First-principles data

Within PBEsol on HSE06 geometries, a substitutional Mn atom in cubic diamond (C) (charge +1, spin 1, about C3v symmetry, nucleus: Mn with 12 C at 1.77 to 2.56 Å, part of the defect and with the most spin) (remark: transition-metal guests' couplings missed their lab check; the orbital term is left out, and may be large) is found to have an isotropic part of the manganese-55 hyperfine interaction of -38.9 MHz and a ⁵⁵Mn anisotropic hyperfine coupling b (A∥ = a + 2b) of 1.14 MHz.